Computed values

[DFT-PBEsol] tetragonal ordered Hf0.2Zr0.8O2 (space group I4/m), Nb at the Hf position (Nb_Hf), 1/4 substitution (remark: doubtful: it includes the strain energy of another functional's geometry): substitution energy = 3.96 eV
[PET-OMat-S (machine-learned potential)] monoclinic Mo5W2 (space group C2/m), Cr at the Mo position (Cr_Mo) (site 3 of 3), 1/20 substitution: substitution energy = 0.37 eV
[DFT-PBEsol] stishovite (silica) (space group P42/mnm), Ga at the Si position (Ga_Si), 1/8 substitution (remark: doubtful): substitution energy = 4.64 eV
[PET-OMAD-S (machine-learned potential)] monoclinic ordered Ge1.5Sn1.5N4 (space group C2), Sb at the Ge position (Sb_Ge) (site 1 of 2), 1/6 substitution: substitution energy = 2.16 eV
[rev-vdW-DF2] hexagonal S4TaW (space group P-6m2), La at the Ta position (La_Ta), 1/4 substitution: substitution energy = 2.11 eV
[LAK] trigonal ordered Hf0.5Zr0.5N (space group P-3m1), Sc at the Zr position (Sc_Zr), 1/8 substitution (remark: doubtful: it includes the strain energy of another functional's geometry): substitution energy = -0.22 eV
[DFT (LDA)] cubic ordered Ga0.75Al0.25N (space group P-43m), Pb at the Al position (Pb_Al), 1/4 substitution (remark: doubtful: it includes the strain energy of another functional's geometry): substitution energy = 6.05 eV
[revPBE] LaAuAl3 (space group I4mm), In substituting for Al (4-fold site), 1 in 15 (remark: doubtful: it includes the strain energy of another functional's geometry): substitution energy = 0.55 eV